Computed values

hafnon (hafnium(IV) silicate), (P_Si + La_Hf) complex, most stable geometry for each charge state by DFT-HSE06 (remark: not checked against measurements) -> relaxation volume for q = +1, EF at the VBM 14.9 Å³, relaxation volume ΔV_rel of the +1 charge state, Fermi energy at the conduction band edge 18.8 Å³